DFT results

When the (100) surface plane of BaScSn in P4/nmm (film thickness 12.4 Å) is calculated with r2SCAN+rVV10, the surface energy γ is 0.9 J/m2. We ran PBEsol on the (110) surface plane of AgTi₂Zr₃ in P4/mmm (film thickness 10.8 Å) and found that its surface energy γ is 1.7 J/m2. We ran HSE06 on the (010) surface plane of FePRe in Pnma (film thickness 7.5 Å) (remark: doubtful: it includes the strain energy of another functional's geometry) and found that its surface energy γ is 2.2 J/m2. We ran r2SCAN+SOC on the (110) surface plane of AgHfZr in P4/mmm (film thickness 9.0 Å) (remark: doubtful: it includes the strain energy of another functional's geometry) and found that its surface energy γ is 1.9 J/m2. We ran PBEsol on the (100) surface plane of BeBr₄Cu₂ in I-42m (film thickness 14.0 Å) and found that its surface energy γ is 0.1 J/m2. We ran PBEsol on the (010) surface of Sc6Ge2PTe3 in C2/m (5.9 Å film) and found that its surface energy γ is 1.3 J/m2. When the (101) surface plane of IrLi₄O₄ in I4/m (film thickness 9.8 Å) is calculated with PBEsol (remark: not the ground state; doubtful: two programs disagree under PBEsol), the surface energy γ is 0.5 J/m2. When the (110) surface plane of Y₅Zn in P4/mmm (film thickness 10.0 Å) is calculated with PBEsol, the surface energy γ is 1.1 J/m2. When the (11-20) surface of MoGeO2 in R-3m (5.6 Å film) is calculated with PBEsol, the surface energy γ is 1.1 J/m2. We ran r2SCAN+SOC on the (11-20) surface plane of Ga₃NPSb in P3m1 (film thickness 3.7 Å) and found that its surface energy γ is 0.1 J/m2. When the (010) surface plane of C₄Ti₂VW in C2/m (film thickness 4.5 Å) is calculated with r2SCAN, the surface energy γ is 3.5 J/m2. We ran MACE-MPA-0 (machine-learned potential) on the (110) surface plane of Al₃Co₂Ru in P4/mmm (film thickness 6.1 Å) and found that its surface energy γ is 2.1 J/m2. We ran HSE06 on the (0001) surface plane of Co₃Ge₂Zn₂ in R-3m (film thickness 6.4 Å) (remark: doubtful: it includes the strain energy of another functional's geometry) and found that its surface energy γ is 1.3 J/m2. We ran LDA on the (101) surface plane of Sn₃Y₅ in I4/mcm (film thickness 13.5 Å) (remark: doubtful: it includes the strain energy of another functional's geometry) and found that its surface energy γ is 1.1 J/m2. When the (101) surface plane of Al₄Ge₂La₂Ni in I4/mmm (film thickness 8.3 Å) is calculated with PBEsol, the surface energy γ is 1.3 J/m2. We ran HSE06 on the (010) surface plane of KCO₂H in Cmcm (film thickness 10.2 Å) and found that its surface energy γ is 0.3 J/m2. We ran MACE-MPA-0 (machine-learned potential) on the (11-20) surface of Ta2WMoC4 in P3m1 (4.4 Å film) and found that its surface energy γ is 2.8 J/m2. We ran SevenNet-0 (machine-learned potential) on the (100) surface plane of Ag₂Au₂BiSn in I4mm (film thickness 6.2 Å) and found that its surface energy γ is 0.5 J/m2. When the (100) surface of Sr2IrO3 in Immm (3.6 Å film) is calculated with vdW-DF-cx, the surface energy γ is 1.3 J/m2. We ran r2SCAN on the (100) surface plane of BiCaClS₂ in C2/m (film thickness 6.6 Å) and found that its surface energy γ is 0.4 J/m2. We ran BEEF-vdW on the (110) surface plane of Co₄NbTi₅ in P4/mmm (film thickness 6.3 Å) (remark: doubtful: it includes the strain energy of another functional's geometry) and found that its surface energy γ is 2.0 J/m2. We ran r2SCAN on the (111) surface plane of Br₆Fr₂Nb in Fm-3m (film thickness 12.4 Å) and found that its surface energy γ is 0.1 J/m2. When the (001) surface plane of MgRh₂Si in Cmcm (film thickness 17.5 Å) is calculated with r2SCAN+rVV10 (remark: doubtful: it includes the strain energy of another functional's geometry), the surface energy γ is 2.3 J/m2. We ran HSE06 on the (11-20) surface plane of BaCa₂Ga₂Zn₂ in R-3m (film thickness 6.8 Å) (remark: doubtful: it includes the strain energy of another functional's geometry) and found that its surface energy γ is 0.8 J/m2.